Computed values

matlockite ClFPb
functional: r2SCAN+rVV10
static permittivity: 34.8

Pr4Sc5Rh7O24 in P21/c
functional: DFT (r2SCAN)
static permittivity: 21.8

strontium magnesium zinc phosphide SrMgZn$_{4}$P$_{4}$ in P$\bar{3}$m1, No. 164
functional: DFT (r2SCAN)
static permittivity: 22.2

BO$_{3}$Sb in Cc, No. 9
functional: DFT (r2SCAN)
static permittivity: 6.2